Calculated properties

Crystal; Space group; System; Theory; Remark; Result
clean Ir(111) surface; -; "Mo atom (in C4MoO4; bonded to 4 C, and to 3 Ir of the surface) of reacted Mo(CO)6 (split into C4MoO4 (on Ir) and 2 × CO (on Ir)), surface concentration Γ = 0.98 nm⁻²"; RPBE ΔSCF on r²SCAN+rVV10 geometries; "its lab check passed, but had no case like this; its calibration, in a metal, may not carry over; other products may be lower; less sure for a transition metal in a compound"; Mo 3d5/2 core-level binding energy (CLBE, Fermi-level reference, aligned to one measured peak) 227.53 eV
bare α-Al2O3(0001); -; "C atom (in C4H10AlO; bonded to 3 H and C; one of 2 alike) of reacted AlMe2(OiPr) (split into C4H10AlO (on Al and O) and CH3 (on Al)), coverage 0.73 per nm²"; r²SCAN+rVV10; other products may be lower; "interatomic distance between bonded C and H atoms 1.09 Å; d_C-C 1.52 Å; vertical position with respect to the top non-H surface atom prior to adsorption 2.9 Å"
α-GeTe; #160; point defect C_Ge; DD-RSH-CAM; this charge state isn't settled; "distance between C and its nearest neighbor Ge in the -2 charge state 2.03 Å; displacement of C from the lattice site in charge state -2 2.52 Å"
monoclinic HfO2; #14; point defect Se_O, O site with Hf coordination number 3 and average bond distance 2.08 Å, supercell moment 0 μB for charge +4, 1 μB for charge +3, metastable atomic arrangement for charge +4; r2SCAN meta-GGA; "it has rearranged away from the named sites; one charge is never the lowest (negative U); the host also self-traps holes; such energies were too low in their lab check"; vertical photoionisation energy for hole release from charge state +4 2.72 eV